Calculated properties

At the r2SCAN level, a (112̄0)-oriented surface of ZrAuIn (P6₃/mmc, #194) (7.2 Å thin film) shows a ⟨d_NN⟩ of 2.832 Å, a distance between the top and bottom atomic planes of the slab of 5.283 Å and a separation of the closest pair of atoms of 2.714 Å.
According to r2SCAN, a (100)-oriented surface of CoPTe (P2₁/c, #14) (11.5 Å thin film) (remark: doubtful: it includes the strain energy of another functional's geometry) has a surface energy per unit area of 0.4 J/m².
According to HSE06, substitutional arsenic on the molybdenum site in alpha-molybdenum trioxide (12.5% As-doped) has a theoretical maximum gap around the Fermi energy of 2.542 eV, a theoretical energy gap between occupied and unoccupied states of 2.542 eV, a cell spin magnetic moment of 1 μ_B and a largest atomic spin magnetic moment of 0.736 μ_B. As measured, undoped MoO3 (Pnma) has an optical gap of 3.05 eV (direct edge, optical spectra).
According to r²SCAN+SOC, a (001)-oriented surface of PdSbF₆ (Fm3̄m, #225) (8.3 Å thin film) has a density of states within about 0.2 eV of the Fermi energy of 0.792 states/eV per atom.
According to vdW-DF-C09, substitutional zinc on the gallium site in ordered In₀.₅Ga₀.₅As₀.₅Sb₀.₅ (P3m1, #156) (1 of 9 replaced) (remark: doubtful) has a cell spin magnetic moment of 0.000 μ_B and a largest atomic spin magnetic moment of 0.000 μ_B.
At the HSE12s level, ZrPdAg (P6₃/mmc, #194) shows a density of states within about 0.2 eV of the Fermi energy of 0.603 states/eV per atom.
At the HISS+SOC level, a (101)-oriented surface of Ba₄SnP (P4/mmm, #123) (18.2 Å thin film) shows a density of states within about 0.2 eV of the Fermi energy of 0.497 states/eV per atom.
At the r2SCAN level, the (0001) surface of FeRh4Si2 (R-3m) (19.9 Å film) (remark: doubtful: it includes the strain energy of another functional's geometry) shows a surface energy per unit area of 1.9 J/m².
According to rVV10, substitutional chromium on the vanadium site in MoVSe₂Te₂ (P3m1, #156) (1 of 4 replaced) has a density of states within about 0.4 eV of the Fermi energy of 0.353 states/eV per atom, a spin polarization near E_F of -27.59 %, a cell spin magnetic moment of 2.437 μ_B and a largest atomic spin magnetic moment of 1.862 μ_B.
At the r²SCAN+rVV10 level, a neutral iron vacancy (site 1 of 3) in Fe₇Ni (I4/mmm, #139) (cell size N_atoms = 32) shows a density of states within about 0.4 eV of the Fermi energy of 0.544 states/eV per atom, a spin polarization near E_F of -52.11 %, a cell spin magnetic moment of 77.59 μ_B and a largest atomic spin magnetic moment of 2.997 μ_B.
According to r2SCAN, substitutional bismuth on the mercury site in HgTe (mercury telluride) (F4̄3m, #216) (1 of 16 replaced) (remark: doubtful) has a substitutional energy of 0.9 eV.
At the HSEsol level, the neutral boron interstitial in Ba₃Mg₄Au₄ (Immm, #71) (cell size N_atoms = 33) shows a density of states within about 0.4 eV of the Fermi energy of 0.477 states/eV per atom.
At the r2SCAN level, a neutral selenium vacancy (next to 4 Hg) in Hg₃Zn₃S₄Se₂ (Cm, #8) (cell size N_atoms = 36) shows a theoretical maximum gap around the Fermi energy of 1.466 eV and a theoretical energy gap between occupied and unoccupied states of 1.466 eV.
According to PBEsol, substitutional vanadium on the silicon site in NiSi₂ (nickel disilicide) (Fm3̄m, #225) (3.85% V-doped) has a density of states within about 0.4 eV of the Fermi energy of 0.351 states/eV per atom, a spin polarization near E_F of 7.96 %, a cell spin magnetic moment of 1.382 μ_B and a largest atomic spin magnetic moment of 0.930 μ_B.
At the PET-OMat-S (machine-learned potential) level, substitutional phosphorus on the selenium site (site 2 of 3) in Ta₂PdSe₆ (C2/m, #12) (1 of 18 replaced) (remark: doubtful: it includes the strain energy of another functional's geometry) shows a substitutional energy of 1.3 eV.
According to SevenNet-l3i5 (machine-learned potential), the neutral oxygen interstitial in Zn₃S₂Se (I4̄m2, #119) (30-atom cell, chemical potentials of the pure elements) has a formation energy E_f of 0.3 eV.